Computed values

the aqueous equilibrium [Ru(SO4)2(H2O)4]⁻ ⇌ [Ru(SO4)2(OH)(H2O)3]²⁻ + H⁺ (ligand, in any protonation state: sulfate) was studied in ωB97M-V/SMD//B3LYP-D4 with 12 explicit outer waters (remark: this method missed its lab check; the method's mean absolute error on like measurements is 1.6 log units), where its pKa value at 25 °C equals 6.9 and its standard Gibbs free energy change for the reaction at 25 °C equals 39.7 kJ/mol. Within LC-ωPBE-D3(BJ)/SMD//B3LYP-D4 with no outer waters and a literature proton hydration energy, the loss of H⁺ and 2 H2O from [Ba(C4H5O6)(H2O)8]⁺ in water to give [Ba(C4H4O6)(H2O)6] (ligand, in any protonation state: L-tartrate) (remark: the same calculation in ωB97M-V/SMD missed its lab check; the method's mean absolute error on like measurements is 4.1 log units) is found to have a pKa value at 25 °C of 2.3. Within ωB97M-V/SMD//B3LYP-D4 with no outer waters and a literature proton hydration energy, the aqueous-phase conversion of [Te(C6H5O7)(OH)4]⁻ to [TeO(C6H5O7)(OH)3]²⁻ with release of H⁺ (ligand, in any protonation state: citrate) (remark: this method missed its lab check; the method's mean absolute error on like measurements is 4.1 log units) is found to have a pKa value at 25 °C of 1.7 and a standard Gibbs free energy change for the reaction at 25 °C of 9.6 kJ/mol. the reaction [La(C2H6O7P2)(H2O)6]⁺ ⇌ [La(C2H5O7P2)(H2O)5] + H2O + H⁺ in aqueous solution (ligand, in any protonation state: 1-hydroxyethane-1,1-diphosphonate) was studied in ωB97M-V/SMD//B3LYP-D4 with no outer waters and a literature proton hydration energy (remark: this method missed its lab check; the method's mean absolute error on like measurements is 4.1 log units), where its pKa value at 25 °C equals 4.7 and its standard Gibbs free energy change for the reaction at 25 °C equals 26.6 kJ/mol. Within PBE0-D3(BJ)/SMD//B3LYP-D4 with no outer waters and a literature proton hydration energy, H⁺ release from [Rh(NH3)(H2O)5]³⁺ to form [Rh(NH3)(OH)(H2O)4]²⁺ in aqueous solution (remark: the same calculation in ωB97M-V/SMD missed its lab check; the method's mean absolute error on like measurements is 4.1 log units) is found to have a pKa value at 25 °C of -2.7. Within ωB97M-V/SMD//B3LYP-D4 with no outer waters and a literature proton hydration energy, the reaction [TeCl(OH)3(H2O)2](aq) ⇌ [TeOCl(OH)2(H2O)]⁻(aq) + H2O + H⁺(aq) (remark: this method missed its lab check; the method's mean absolute error on like measurements is 4.1 log units) is found to have a pKa value at 25 °C of 3.8 and a standard Gibbs free energy change for the reaction at 25 °C of 21.7 kJ/mol. the aqueous equilibrium [Hf(C6H4O2)(H2O)6]²⁺ ⇌ [Hf(C6H4O2)(OH)(H2O)4]⁺ + H2O + H⁺ (ligand, in any protonation state: catecholate) was studied in ωB97M-V/C-PCM//B3LYP-D4 with no outer waters and a literature proton hydration energy (remark: the same calculation in ωB97M-V/SMD missed its lab check), where its pKa value at 25 °C equals -8.5. the dissociation of [Sc(C6H5O2)(H2O)6]²⁺ into [Sc(C6H4O2)(H2O)4]⁺, H⁺ and 2 H2O in water (ligand, in any protonation state: catecholate) was studied in ωB97M-V/C-PCM//B3LYP-D4 with no outer waters and a literature proton hydration energy (remark: the same calculation in ωB97M-V/SMD missed its lab check), where its pKa value at 25 °C equals -4.6. Within LC-ωPBE-D3(BJ)/SMD//B3LYP-D4 with no outer waters and a literature proton hydration energy, the reaction [Zn(CH2N5)(H2O)5]⁺ ⇌ [Zn(CH2N5)(OH)(H2O)3] + H2O + H⁺ in aqueous solution (ligand, in any protonation state: 5-aminotetrazolate) (remark: the same calculation in ωB97M-V/SMD missed its lab check; the method's mean absolute error on like measurements is 4.1 log units) is found to have a pKa value at 25 °C of 8.8. the reaction [Ta(C6H4O2)2(OH)(H2O)2](aq) ⇌ [Ta(C6H4O2)2(OH)2]⁻(aq) + H2O + H⁺(aq) (ligand, in any protonation state: catecholate) was studied in PBE0-D3(BJ)/SMD//B3LYP-D4 with 12 explicit outer waters (remark: the same calculation in ωB97M-V/SMD missed its lab check; the method's mean absolute error on like measurements is 2.2 log units), where its pKa value at 25 °C equals -1.2. the aqueous equilibrium [ScCl2(H2O)5]⁺ ⇌ [ScCl2(OH)(H2O)3] + H2O + H⁺ was studied in ωB97M-V/SMD//B3LYP-D4 with no outer waters and a literature proton hydration energy (remark: this method missed its lab check; the method's mean absolute error on like measurements is 4.1 log units), where its pKa value at 25 °C equals -1.1 and its standard Gibbs free energy change for the reaction at 25 °C equals -6.1 kJ/mol. Within ωB97M-V/C-PCM//B3LYP-D4 with no outer waters and a literature proton hydration energy, the aqueous-phase deprotonation step [Co(C2H5O7P2)(H2O)3] → [Co(C2H4O7P2)(H2O)3]⁻ + H⁺ (ligand, in any protonation state: 1-hydroxyethane-1,1-diphosphonate) (remark: the same calculation in ωB97M-V/SMD missed its lab check; a ligand is largely a radical, so the oxidation state is only formal) is found to have a pKa value at 25 °C of 1.5. Within r²SCAN-D4/SMD//B3LYP-D4 with 12 explicit outer waters, the aqueous-phase deprotonation step [As(H3SiO4)(OH)2] → [As(H2SiO4)(OH)2]⁻ + H⁺ (ligand, in any protonation state: silicate) (remark: the same calculation in ωB97M-V/SMD missed its lab check; the method's mean absolute error on like measurements is 2.6 log units) is found to have a pKa value at 25 °C of 7.2. Within PBE0-D3(BJ)/SMD//B3LYP-D4 with 12 explicit outer waters, the aqueous equilibrium [Co(C10H13N2O8)(H2O)]⁻ ⇌ [Co(C10H12N2O8)(H2O)]²⁻ + H⁺ (ligand, in any protonation state: ethylenediaminetetraacetate) (remark: the same calculation in ωB97M-V/SMD missed its lab check; the method's mean absolute error on like measurements is 2.2 log units) is found to have a pKa value at 25 °C of 1.2. the reaction [Bi(C6H5O7)(H2O)4](aq) ⇌ [Bi(C6H4O7)(H2O)3]⁻(aq) + H2O + H⁺(aq) (ligand, in any protonation state: citrate) was studied in PBE0-D3(BJ)/SMD//B3LYP-D4 with 12 explicit outer waters (remark: the same calculation in ωB97M-V/SMD missed its lab check; the method's mean absolute error on like measurements is 2.2 log units), where its pKa value at 25 °C equals 4.6. Within ωB97M-V/SMD//B3LYP-D4 with 12 explicit outer waters plus a DLPNO-CCSD(T) correction found without them, H⁺ release in aqueous medium ([B(C2H3O2)(OH)2] + H2O ⇄ [B(C2H3O2)(OH)3]⁻ + H⁺) (ligand, in any protonation state: acetate) (remark: the same calculation in ωB97M-V/SMD missed its lab check; the method's mean absolute error on like measurements is 1.9 log units) is found to have a pKa value at 25 °C of 1.5. Within PBE0-D3(BJ)/SMD//B3LYP-D4 with 12 explicit outer waters, the aqueous-phase deprotonation step [TiO(H2PO4)2(H2O)3] → [Ti(H2PO4)2(OH)3(H2O)]⁻ + H⁺ (ligand, in any protonation state: phosphate) (remark: the same calculation in ωB97M-V/SMD missed its lab check; the method's mean absolute error on like measurements is 2.2 log units) is found to have a pKa value at 25 °C of 0.4. the aqueous-phase deprotonation step [Sn(C2O4)(OH)2(H2O)2] → [Sn(C2O4)(OH)3(H2O)]⁻ + H⁺ (ligand, in any protonation state: oxalate) was studied in r²SCAN-D4/SMD//B3LYP-D4 with no outer waters and a literature proton hydration energy (remark: the same calculation in ωB97M-V/SMD missed its lab check; the method's mean absolute error on like measurements is 4.0 log units), where its pKa value at 25 °C equals -0.5. the formation of neutral [Pt(C2H3O2)(OH)(H2O)2] and H⁺ from the [Pt(C2H3O2)(H2O)3]⁺ cation in water (ligand, in any protonation state: acetate) was studied in r²SCAN-D4/SMD//B3LYP-D4 with no outer waters and a literature proton hydration energy (remark: the same calculation in ωB97M-V/SMD missed its lab check; the method's mean absolute error on like measurements is 4.0 log units), where its pKa value at 25 °C equals 1.6. Within r²SCAN-D4/SMD//B3LYP-D4 with no outer waters and a literature proton hydration energy, the reaction [As(HPO4)(OH)4]⁻(aq) ⇌ [AsO2(HPO4)(OH)]²⁻(aq) + H2O + H⁺(aq) (ligand, in any protonation state: phosphate) (remark: the same calculation in ωB97M-V/SMD missed its lab check; the method's mean absolute error on like measurements is 4.0 log units) is found to have a pKa value at 25 °C of 4.2. the aqueous equilibrium [Sn(HSO4)(H2O)4]⁺ ⇌ [Sn(SO4)(H2O)3] + H2O + H⁺ (ligand, in any protonation state: sulfate) was studied in DLPNO-CCSD(T)/CBS//B3LYP-D4 plus ωB97M-V/SMD solvation with no outer waters and a literature proton hydration energy (remark: the same calculation in ωB97M-V/SMD missed its lab check; the method's mean absolute error on like measurements is 4.4 log units), where its pKa value at 25 °C equals -7.2. H⁺ release in aqueous medium ([Sb(H3SiO4)(OH)2] + H2O ⇄ [Sb(H2SiO4)(OH)2(H2O)]⁻ + H⁺) (ligand, in any protonation state: silicate) was studied in ωB97M-V/SMD//B3LYP-D4 with no outer waters and a literature proton hydration energy (remark: this method missed its lab check; the method's mean absolute error on like measurements is 4.1 log units), where its pKa value at 25 °C equals 12.7 and its standard Gibbs free energy change for the reaction at 25 °C equals 72.5 kJ/mol. Within PBE0-D3(BJ)/SMD//B3LYP-D4 with 12 explicit outer waters, the reaction [Ca(C6H5O7)(H2O)5]⁻(aq) ⇌ [Ca(C6H5O7)(OH)(H2O)3]²⁻(aq) + H2O + H⁺(aq) (ligand, in any protonation state: citrate) (remark: the same calculation in ωB97M-V/SMD missed its lab check; the method's mean absolute error on like measurements is 2.2 log units) is found to have a pKa value at 25 °C of 11.2. the aqueous equilibrium [Sn(C6H4O2)(H2O)2] ⇌ [Sn(C6H4O2)(OH)]⁻ + H2O + H⁺ (ligand, in any protonation state: catecholate) was studied in PBE0-D3(BJ)/SMD//B3LYP-D4 with 12 explicit outer waters (remark: the same calculation in ωB97M-V/SMD missed its lab check; the method's mean absolute error on like measurements is 2.2 log units), where its pKa value at 25 °C equals 5.2. Within ωB97M-V/C-PCM//B3LYP-D4 with no outer waters and a literature proton hydration energy, the dissociation of [Hg(C2H3N3)(H2O)5]²⁺ into [Hg(C2H3N3)(OH)(H2O)]⁺, H⁺ and 3 H2O in water (ligand, in any protonation state: 1,2,4-triazole) (remark: the same calculation in ωB97M-V/SMD missed its lab check) is found to have a pKa value at 25 °C of -4.0. Within ωB97M-V/SMD//B3LYP-D4 with no outer waters and a literature proton hydration energy, the aqueous-phase deprotonation step [Au(C3H3O4)(H2O)] → [Au(C3H3O4)(OH)]⁻ + H⁺ (ligand, in any protonation state: malonate) (remark: this method missed its lab check; the method's mean absolute error on like measurements is 4.1 log units) is found to have a pKa value at 25 °C of 3.8 and a standard Gibbs free energy change for the reaction at 25 °C of 21.7 kJ/mol. the aqueous equilibrium [Au(C5H7O2)(H2O)] ⇌ [Au(C5H7O2)(OH)]⁻ + H⁺ (ligand, in any protonation state: acetylacetonate) was studied in r²SCAN-D4/SMD//B3LYP-D4 with 12 explicit outer waters (remark: the same calculation in ωB97M-V/SMD missed its lab check; the method's mean absolute error on like measurements is 2.6 log units), where its pKa value at 25 °C equals 6.4. Within r²SCAN-D4/SMD//B3LYP-D4 with 12 explicit outer waters, the aqueous-phase deprotonation reaction [Co(C2H7O7P2)(H2O)4]²⁺ → [Co(C2H6O7P2)(H2O)4]⁺ + H⁺ (ligand, in any protonation state: 1-hydroxyethane-1,1-diphosphonate) (remark: the same calculation in ωB97M-V/SMD missed its lab check; the method's mean absolute error on like measurements is 2.6 log units; a species may have a lower form) is found to have a pKa value at 25 °C of -1.5. the aqueous-phase deprotonation reaction [Y(C5H7O2)(H2O)6]²⁺ → [Y(C5H7O2)(OH)(H2O)5]⁺ + H⁺ (ligand, in any protonation state: acetylacetonate) was studied in ωB97M-V/C-PCM//B3LYP-D4 with no outer waters and a literature proton hydration energy (remark: the same calculation in ωB97M-V/SMD missed its lab check), where its pKa value at 25 °C equals 5.9. the aqueous-phase deprotonation step [Ta(H3SiO4)2(OH)3(H2O)] → [Ta(H3SiO4)2(OH)4]⁻ + H⁺ (ligand, in any protonation state: silicate) was studied in ωB97M-V/SMD//B3LYP-D4 with no outer waters and a literature proton hydration energy (remark: this method missed its lab check; the method's mean absolute error on like measurements is 4.1 log units), where its pKa value at 25 °C equals 1.5 and its standard Gibbs free energy change for the reaction at 25 °C equals 8.7 kJ/mol. the aqueous-phase conversion of [Sn(C2H6O7P2)(OH)(H2O)]⁻ to [Sn(C2H4O7P2)(H2O)2]²⁻ with release of H⁺ (ligand, in any protonation state: 1-hydroxyethane-1,1-diphosphonate) was studied in r²SCAN-D4/SMD//B3LYP-D4 with no outer waters and a literature proton hydration energy (remark: the same calculation in ωB97M-V/SMD missed its lab check; the method's mean absolute error on like measurements is 4.0 log units), where its pKa value at 25 °C equals 8.4. the aqueous equilibrium [Zr(H3SiO4)(OH)(H2O)6]²⁺ ⇌ [Zr(H3SiO4)(OH)2(H2O)3]⁺ + 2 H2O + H⁺ (ligand, in any protonation state: silicate) was studied in LC-ωPBE-D3(BJ)/SMD//B3LYP-D4 with no outer waters and a literature proton hydration energy (remark: the same calculation in ωB97M-V/SMD missed its lab check; the method's mean absolute error on like measurements is 4.1 log units), where its pKa value at 25 °C equals -5.4.